Simulation summary

Task: estimate the r²SCAN result for Ta10MoW [C2/m] (+1.5% biaxial strain in the (001) plane).
Answer: longest center-to-vertex distance in the Mo coordination polyhedron 2.898 Å and (001) out-of-plane strain -1.766 %

Q: What does r2SCAN+rVV10 give for Mo₂SnS₅Se [Cm, #8] ((001)-plane biaxial strain: -2%)?
A: The longest center-to-vertex distance in the Mo coordination polyhedron is 2.788 Å and the (001) out-of-plane strain is 1.350 %.